compound & space group & method & heat of formation [eV/atom] \\
\hline
LuCdCCl & P-3m1 & r2SCAN+D4 & -0.82 \\
hexagonal Rh$_{3}$ScB$_{2}$ & P6/mmm & r²SCAN & -0.71 \\